Calculated properties

Crystal & Space group & System & Method & Remark & Result \\
\hline
Na$_{4}$AuIBrCl & P2/m, No. 10 & uniaxial ε_[001] = +1.6%, ε$_{⊥}$ = 0 & GGA-PBEsol & without LO-TO splitting & top optical phonon 193 cm-1 \\
LaRu$_{2}$GeP & I4mm, No. 107 & (001)-plane biaxial strain: +2% & mBEEF & - & density of states within about 0.2 eV of the Fermi level 0.392 states/eV per atom; energy relative to the unstrained cell 12.87 meV/atom; mean in-plane stress, positive in tension 5.798 GPa \\
MgRuRhSi & F-43m, No. 216 & - & r²SCAN & - & lattice constant a 5.941 Å; density 8.123 g/cm³; mean distance to the nearest neighbour 2.572 Å \\
FeCo$_{2}$Sb & I4/mmm, No. 139 & (001)-plane biaxial strain: -1% & CHGNet 0.3.0 (machine-learned potential) & - & lowest optical phonon at the zone centre (negative if imaginary) 33.30 cm⁻¹ \\
Pd3Ag2Sn & P2/m & - & LDA & - & density of states within about 0.4 eV of the Fermi level 0.291 states/eV per atom \\
TiNiGe & Pnma & +0.75% biaxial strain in the (001) plane & r²SCAN+rVV10 & - & energy relative to the unstrained cell 1.424 meV/atom; mean in-plane stress, positive in tension 2.215 GPa \\
Gd$_{4}$O$_{4}$SeS & C2/m, No. 12 & - & RS-DDH & - & net moment 2.8 μB/atom \\
SnPbSi$_{2}$O$_{8}$ & Cmm2, No. 35 & - & r²SCAN & - & volume 10 Å³/atom \\